Computed values

HSEsol predicts that ZrTiSi2O8 (P1) (remark: doubtful: it includes the strain energy of another functional's geometry) has an energy relative to the composition-weighted average of TiSiO4 and ZrSiO4 in their C2 forms of 4.852 meV atom⁻¹.